Formula & Space group & Theory & Magnetic moment [μB per atom] \\
\hline
Co$_{2}$NiCu$_{2}$ & R-3m, no. 166 & DFT (r2SCAN) & 0.8 \\